| compound | case | method | remark | result |
|---|---|---|---|---|
| Ir(111), with a quarter layer of O in fcc hollows (2×2) | C atom (bonded to H, 2 C and Ir, and to Ir of the surface) of intact adsorbed (1,5-cyclooctadiene)(ethylcyclopentadienyl)iridium, coverage 0.98 per nm² | PBEsol ΔSCF on r2SCAN+rVV10 geometries | not checked against measurements | core-level C 1s binding-energy shift (relative to C bonded to H, 2 C and Ir in gaseous Ir(EtCp)(cod), 1.43, 1.43 and 2.24 Å from its heavy neighbours, after adding the adsorbate-free surface's work function) 0.65 eV |
| free-standing (111) slab of cubic (Fm-3m) HfO2 with 5 cation layers | 1 HF adsorbed on each surface per 44 Å² cell | LDA on r2SCAN+rVV10 geometries | not checked against measurements; the film left that phase as it relaxed, and what it became depends on the search; sensitive to the arrangement of H | vacuum-level difference ΔE_vac between the two sides (absolute value) 0.00 eV |
| Si-terminated bare CoSi2(111) surface (outermost trilayer Si-Co-Si) | reacted NbCl5 (split into Cl3Nb (on Co and Si) and 2 × Cl (on Si)), surface coverage 0.91 nm⁻² | r2SCAN on r2SCAN+rVV10 geometries | other products may be lower | work function (WF) of the surface with the adsorbed species 5.56 eV |
| Ru(0001)/amorphous SiO2/Ru(0001) with an excess of 1.1 O atoms nm⁻² | O atom (bonded to 1 Si at 1.60 Å and 1 Ti at 1.85 Å with an angle of 140°; bonded to the added Ti; 3.4 Å into the amorphous SiO2 from the electrode's outer plane) at Ti on Si's site (2.6 Å into the amorphous SiO2 from the electrode's outer plane) in a stack | r2SCAN ΔSCF | atoms' shifts narrowly missed their lab check; one small model of the interface; the shift's zero is unsure by a few tenths of an eV | O 1s BE shift (reference: mean peak position in defect-free amorphous SiO2, 3–5.5 Å from the metal) -1.48 eV |